Computed values

r²SCAN predicts that La2YNi2 (Cmmm) has a hyperbolic spectral bandwidth Δ(ħω) of 0.00 eV and an interband ε2 averaged over 800–2500 nm of 43.
r²SCAN gives monoclinic SrRhGa11 (C2/m, monoclinic) a hyperbolic spectral bandwidth Δ(ħω) of 0.00 eV and an interband ε2 averaged over 800–2500 nm of 78.
r²SCAN gives Ba2AgAu3Al4 (P-4m2) a hyperbolic spectral bandwidth Δ(ħω) of 0.00 eV and an interband ε2 averaged over 800–2500 nm of 41.
r²SCAN predicts that tetragonal HfRh5Zn4 (P4/mmm, tetragonal) has a hyperbolic spectral bandwidth Δ(ħω) of 0.00 eV and an interband ε2 averaged over 800–2500 nm of 28.
r²SCAN gives tetragonal MnNi5Zn4 (P4/mmm, tetragonal) a hyperbolic spectral bandwidth Δ(ħω) of 0.00 eV and an interband ε2 averaged over 800–2500 nm of 26.
r²SCAN predicts that LaMgPd4Ga2 (R-3m) has a hyperbolic spectral bandwidth Δ(ħω) of 0.00 eV and an interband ε2 averaged over 800–2500 nm of 43.
r²SCAN gives orthorhombic La3Ni2Al3 (Cmcm, orthorhombic) a hyperbolic spectral bandwidth Δ(ħω) of 0.00 eV and an interband ε2 averaged over 800–2500 nm of 43.
r²SCAN gives monoclinic Zr6CO2N3 (C2/m, monoclinic) a hyperbolic spectral bandwidth Δ(ħω) of 0.00 eV and an interband ε2 averaged over 800–2500 nm of 52.
r²SCAN predicts that tetragonal Y5Pd4Au (P4/mmm, tetragonal) has a hyperbolic spectral bandwidth Δ(ħω) of 0.00 eV and an interband ε2 averaged over 800–2500 nm of 11.
r²SCAN predicts that monoclinic SrIrSn2 (P2_1/m, monoclinic) has a hyperbolic spectral bandwidth Δ(ħω) of 0.00 eV and an interband ε2 averaged over 800–2500 nm of 26.
r²SCAN gives hexagonal Hf4ZnGaC2 (P-6m2, hexagonal) a hyperbolic spectral bandwidth Δ(ħω) of 0.00 eV and an interband ε2 averaged over 800–2500 nm of 27.
r²SCAN gives orthorhombic Y6Pd2Au (Immm, orthorhombic) a hyperbolic spectral bandwidth Δ(ħω) of 0.00 eV and an interband ε2 averaged over 800–2500 nm of 39.
r²SCAN predicts that Y8C3NS4 (R-3m) has a hyperbolic spectral bandwidth Δ(ħω) of 0.00 eV and an interband ε2 averaged over 800–2500 nm of 0.45.
r²SCAN gives Zr2Ta3Ru (P63/mmc) a hyperbolic spectral bandwidth Δ(ħω) of 0.00 eV and an interband ε2 averaged over 800–2500 nm of 51.
r²SCAN gives CaYMg2 (P4/mmm) a hyperbolic spectral bandwidth Δ(ħω) of 0.00 eV and an interband ε2 averaged over 800–2500 nm of 26.
r²SCAN+rVV10 predicts that orthorhombic YBi5 (Cmmm, orthorhombic) has a hyperbolic spectral bandwidth Δ(ħω) of 0.00 eV and an interband ε2 averaged over 800–2500 nm of 55.
r²SCAN gives rhombohedral Sc2PTe (R-3m, rhombohedral) a hyperbolic spectral bandwidth Δ(ħω) of 0.42 eV and an interband ε2 averaged over 800–2500 nm of 3.8.
r²SCAN gives hexagonal Ta4AuC2P (P-6m2, hexagonal) a hyperbolic spectral bandwidth Δ(ħω) of 0.00 eV and an interband ε2 averaged over 800–2500 nm of 39.
r²SCAN predicts that tetragonal LaMg2Sn2 (P4/mmm, tetragonal) has a hyperbolic spectral bandwidth Δ(ħω) of 0.00 eV and an interband ε2 averaged over 800–2500 nm of 28.
r²SCAN predicts that tetragonal Ag2CuSiSe4 (I-4, tetragonal) has a hyperbolic spectral bandwidth Δ(ħω) of 0.00 eV and an interband ε2 averaged over 800–2500 nm of 6.5.
r²SCAN predicts that monoclinic La8NiSn2 (C2/m, monoclinic) has a hyperbolic spectral bandwidth Δ(ħω) of 0.00 eV and an interband ε2 averaged over 800–2500 nm of 43.
r²SCAN gives hexagonal CaWB4 (P6/mmm, hexagonal) a hyperbolic spectral bandwidth Δ(ħω) of 0.00 eV and an interband ε2 averaged over 800–2500 nm of 31.
r²SCAN predicts that tetragonal LaNiRhGaSb (P4/nmm, tetragonal) has a hyperbolic spectral bandwidth Δ(ħω) of 0.00 eV and an interband ε2 averaged over 800–2500 nm of 31.
r²SCAN predicts that hexagonal MgAgIn (P-6m2, hexagonal) has a hyperbolic spectral bandwidth Δ(ħω) of 0.00 eV and an interband ε2 averaged over 800–2500 nm of 30.
r²SCAN gives Sr2Pt4Si3Sb (P-4m2) a hyperbolic spectral bandwidth Δ(ħω) of 0.00 eV and an interband ε2 averaged over 800–2500 nm of 31.
r²SCAN predicts that tetragonal Ba2Au3Ga4Sb (P-4m2, tetragonal) has a hyperbolic spectral bandwidth Δ(ħω) of 0.00 eV and an interband ε2 averaged over 800–2500 nm of 45.
r²SCAN predicts that La3Pt4Zn7 (C2/m) has a hyperbolic spectral bandwidth Δ(ħω) of 0.00 eV and an interband ε2 averaged over 800–2500 nm of 46.
r²SCAN predicts that monoclinic LaNiAl11 (C2/m, monoclinic) has a hyperbolic spectral bandwidth Δ(ħω) of 0.00 eV and an interband ε2 averaged over 800–2500 nm of 86.
r²SCAN gives hexagonal ZrCu5 (P6/mmm, hexagonal) a hyperbolic spectral bandwidth Δ(ħω) of 0.00 eV and an interband ε2 averaged over 800–2500 nm of 47.
r²SCAN+rVV10 gives rhombohedral NbS2 (R-3m, rhombohedral) a hyperbolic spectral bandwidth Δ(ħω) of 0.19 eV and an interband ε2 averaged over 800–2500 nm of 8.4.
r²SCAN predicts that MgRhAs (P4/nmm) has a hyperbolic spectral bandwidth Δ(ħω) of 0.00 eV and an interband ε2 averaged over 800–2500 nm of 28.
r²SCAN predicts that monoclinic La2IrGa3 (Cm, monoclinic) has a hyperbolic spectral bandwidth Δ(ħω) of 0.00 eV and an interband ε2 averaged over 800–2500 nm of 44.